Computed values

[DFT (PBE)] RuOCl2, Fe on the Ru site in a sheet, doped with 11.1% iron, biaxially strained in-plane by -1% (remark: doubtful: the k-mesh, or the interpolation on it, may be too coarse): work function = 5.94 eV